crystal	method	B-I distance (new bond in the first product) [Å]	B-I Mayer bond order (new bond in the first product)	Hirshfeld charge on the B in the first product [e]	Si-Br distance (new bond in the second product) [Å]	Si-Br Mayer bond order (new bond in the second product)	Hirshfeld charge on the Si in the second product [e]
gas-phase ligand exchange between BBr3 and SiH2I2 to form BBr2I and SiH2BrI	ωB97X-D3(BJ)	2.10	1.35	0.06	2.20	1.17	0.27